Calculated properties

Crystal  Space group  Case  Functional  Remark  Result
180° wall between polar domains on the (10-10) plane of wurtzite BeO  -  zigzag IDB* between domains of opposite polarity  DFT-PBEsol  not checked against measurements  domain wall formation energy per unit area 222.7 mJ/m²; domain-wall migration barrier per unit area 485.9 mJ/m²; ΔP (across the wall) 247.4 μC/cm2
gaseous CF3CO  -  name: trifluoroacetyl radical  ωB97M-V//ωB97X-D3(BJ)  not checked against measurements  vertical IE 10.00 eV; EA_v 0.99 eV; vertical photodetachment energy of the anion 2.08 eV
amorphous Al2O3 with 7.2 OH per nm²  -  reaction WF6 → WF5* + F* at a full inhibitor layer of bis(dimethylamino)dimethylsilane (bound by SiMe2(NMe2)2 + H* → SiC4H12N* + C2H7N; 1.8 per nm²), less one molecule per cell,, 1.11 nm² cell, gas at 10 Pa  transition-state theory on optB88-vdW//r2SCAN+rVV10  not checked against measurements; from a constrained structure, not a true saddle; one patch of a glass that a learned potential made; other bonds change too; the product can fall back, so it assumes a further step that takes 1 s; the slab has a lower form; the top may be a constrained point on the way into the layer; with estimated vibrations  lg(r_net / s⁻¹) per site, competing pathways excluded, T = 250 °C 1.3; lg(r_net / s⁻¹) per site, competing pathways excluded, T = 400 °C 0.0; lg(r_net / s⁻¹) per site, competing pathways excluded, T = 550 °C -2.3
CH2N* → CH2* + N* on the Si-terminated NbSi2(10-12) surface  -  -  r2SCAN+rVV10//rev-vdW-DF2  the same calculation in rev-vdW-DF2 missed its lab check; the surface itself rearranges  Ea from the adsorbed reactant 0.94 eV
TiSi2  Fddd  free-standing 1.98 nm thick (111) film, with a the shortest axis and c the longest, 32 atomic layers, both faces Si-terminated and cut 0.28 Å above the next Si layer  PBEsol on rescaled r2SCAN geometries  partly reconstructed from the ideal cut  electronic density of states at the Fermi energy, N(EF) 0.461 states/(eV atom)
interstitial H near the interface of amorphous SiO2 on amorphous InGaZnO4 (model 2)  -  5.0 Å into the amorphous SiO2 from interface 2, bonded to 1 O at charge +1, bonded to 1 Si at charge -1  DFT-r2SCAN  one site in one model; shallow levels aren't counted  thermodynamically stable charge state for all Fermi levels in the gap of amorphous InGaZnO4 1 e
CH3CHCH* → CH2CHCH* + H* on Al/Co-terminated CoAl(110)  -  -  optB88-vdW//rev-vdW-DF2  the same calculation in rev-vdW-DF2 missed its lab check  Ea from the adsorbed reactant 1.01 eV
amorphous Ga-Zn-O with Ga:Zn = 1:1  -  O atom (bonded to 1 Ga and 3 Zn; 3.00 Å from the defect) at an O vacancy holding one H (charge -1; as H on metal; the missing O was bonded to 2 Ga and 2 Zn; nearest metals Ga at 1.3 Å, Zn at 1.8 Å, Zn at 2.1 Å, Zn at 3.2 Å and Zn at 3.4 Å)  DFT-r2SCAN  such values missed their lab check; a learned potential made the glass; metals trap two of the electrons, and in HSE06 such forms are almost never as stable as charge +1  ¹⁷O quadrupole coupling constant (C_Q) 3.73 MHz; EFG asymmetry parameter η 0.62
gas-phase reaction SnMe4 + NH3 → SnMe3(NH2) + CH4  -  -  ωB97M(2)//PBE0-D3(BJ)  not checked against measurements  reaction enthalpy at 298 K -22.1 kJ/mol
gaseous SnMe2(OH)2  -  name: dihydroxodimethyltin  CCSD(T)//ωB97X-D3(BJ)  not checked against measurements  vertical IE 10.34 eV; adiabatic ionization energy (AIE) 9.75 eV; adiabatic electron affinity (AEA) 0.00 eV; vertical photodetachment energy of the anion 1.56 eV
3C-SiC  F-43m  Rh on Si's site, with the pure elements as reservoirs  DFT-HSE06  a lower state may be missing; a hybrid suits this metal reservoir poorly; not checked against measurements  defect formation enthalpy with the Fermi energy at midgap 3.72 eV; ground-state defect charge for EF − EV = Eg/2 1 e; formation energy in the +1 charge state with the Fermi level at the valence band maximum 2.60 eV; formation energy in the 0 charge state with the Fermi level at the valence band maximum 4.29 eV; formation energy in the -1 charge state with the Fermi level at the valence band maximum 6.47 eV
clean Ru(0001) surface  -  C atom (in CH3; bonded to 3 H, and to 3 Ru of the surface) of the adsorbed product of the step InMe3 → InMe2* + Me*, surface concentration Γ = 0.99 nm⁻²  r2SCAN on r2SCAN+rVV10 geometries  the product may have lower forms  Bader effective charge of carbon in the ground state -0.45 e; final-state Bader charge of C, including the core-hole charge -1.20 e; screening electrons gained by the adsorbate with the core hole (Bader count, which overstates charge transfer) 0.71